Crystal; Space group; System; Functional; Remark; Residual (zero-temperature) resistivity [micro-ohm cm]; ρ_res/c (c = defect concentration) [μΩ cm per % of sites]
Ru; P63/mmc; randomly placed Rh atoms on Ru sites, 25.0 per 100 lattice sites, atoms at rest, averaged over directions; LDA + Kubo-Greenwood on PBEsol geometries; -; 10.1; 0.40
Ta; Im-3m; randomly placed Nb atoms on Ta sites, 12.0 per 100 lattice sites, atoms at rest, averaged over directions; PBEsol + Kubo-Greenwood; spin-orbit coupling, which is left out, would probably raise it; 1.6; 0.13